| formula | symmetry | case | functional | maximum displacement of a host atom from its unrelaxed position [Å] |
|---|---|---|---|---|
| vacancy-ordered double perovskite Rb2TeCl6 | - | neutral Cl_i, 36 atoms per supercell | DFT (PBE) | 2.156 |
| LiPbOI | C2/m | neutral I_i, 24 atoms per supercell | DFT (PBE) | 1.422 |